At the PBEsol ΔSCF on r²SCAN+rVV10 geometries level, a surface F atom (bonded to Hf, and to Al of the adsorbate; 0.1 Å above the adsorbate-free surface's top heavy atom) beside intact adsorbed AlEt3 on fluorinated monoclinic HfO2(-111), with 18.3 F per nm² (coverage 0.76 per nm²) (remark: its lab check passed, but had no case like this; the surface is metastable, as it has a lower form; partly dissociated, with a bond stretched by over 18%; a bond of the surface opens) shows a BE(F 1s) relative to E_vac of the surface prior to adsorption (single-line experimental calibration) of 692.92 eV.